Calculated properties

compound  symmetry  theory  result
NiLuC₂  Amm2, orthorhombic  a learned potential, at 300 K with vibrations, on a structure that the potential relaxed and DFT didn't  volume at 300 K from a machine-learned potential including vibrational effects 11.50 Å^3/atom
BaC₄O₄  C2/m, monoclinic  HSE06 hybrid DFT  computed energy band gap 3.83 eV